formula	case	theory	remark	result
amorphous SiO2 with 4.1×10¹⁴ OH/cm²	reaction iPrOH → OiPr* + H* (by O-H scission, opening one of the surface's Si-O bonds; iPrOH = isopropanol), slab cell with a surface area of 1.45 nm²	HSE06-D3(BJ)//r2SCAN+rVV10	r2SCAN+rVV10 missed its lab check on barriers; a higher saddle may lie on the way; a lower path may exist; one patch of a glass that a learned potential made; the slab has a lower form	E_TS − E_IS, with the adsorbed state as initial state (IS) 1.50 eV; transition-state level, with the zero of energy at the separated reactants 0.39 eV
hydroxylated (-111) surface of monoclinic HfO2 with 2.3 terminal and 2.3 bridging OH groups per nm²	C atom (bonded to 3 H and N; one of 10 alike) of intact adsorbed Ta(NMe2)5, at a coverage of 0.76/nm²	r2SCAN on r2SCAN+rVV10 geometries	at best metastable, as a reacted form is lower	C Bader charge (ground state) 0.43 e; Bader atomic charge q(C) in the core-hole final state, hole charge counted -0.76 e; Bader electrons gained by the adsorbate upon core-hole creation (overestimates the charge transfer) 0.12; highest minus lowest initial-state C 1s core-level shift (CLS) among like atoms 0.44 eV
a-InGaZnO4 at a low density of 4.75 g/cm³	Zn atom (bonded to 5 O at 1.90 to 2.37 Å), pristine structure from quench run 2	LAK on r2SCAN geometries	such values missed their lab check; a learned potential made the glass	C_Q(⁶⁷Zn) 16.2 MHz
molybdenum (Mo)	B hopping between interstitial positions, path: the lowest for long-range travel	RPBE	the same calculation in PBEsol missed its lab check	activation volume for migration (positive when the barrier increases with pressure) 0.7 Å3; dE_m/dε for in-plane biaxial strain, (110) plane (ε > 0 in tension, min. over orientations) -63 meV/%; biaxial strain sensitivity of the activation energy for migration, (110) plane, tension positive, signed maximum over orientations 92 meV/%; minimum strain derivative of the migration barrier over orientations, uniaxial stress along [100] (tensile strain positive) -74 meV/%; highest change in migration barrier per unit tensile strain over all orientations, uniaxial stress along [100] 132 meV/%
dissociation of gaseous Si(SH)2 into Si(SH) and SH	-	ωB97M-V//ωB97X-D3(BJ)	not checked against measurements	bond dissociation energy at 0 K 3.61 eV
isolated Pd atom on H–Si(111) with one H bonded to every outermost Si atom	-	PBEsol	the same calculation in r2SCAN+rVV10 missed its lab check on metal adatoms; it lies within the top layers, so is no ordinary adatom	atomic adsorption energy with respect to the isolated atom (negative means binding) -3.862 eV
the reaction Ru(CH2CHCHCH2)* + O* → Ru* + CH2CHCHCH2O* on Ru(10-11)	-	harmonic transition-state theory on RPBE//rev-vdW-DF2	only an estimate, as no saddle converged	log10 of the site-normalized forward rate constant in s⁻¹ at unit coverages, 200 °C -9.7; log10 of the site-normalized forward rate constant in s⁻¹ at unit coverages, 300 °C -5.7; log10 of the site-normalized forward rate constant in s⁻¹ at unit coverages, 400 °C -2.9; log10 k_b (s⁻¹ per site, unit coverages) at 300 °C 3.1